Compound; Theory; Energy relative to the starting structure [eV]
Si: silicon with 2 Al and 1 As added, and 1 Si removed, in charge state +2, structure 08a0bc; PBEsol; 0.17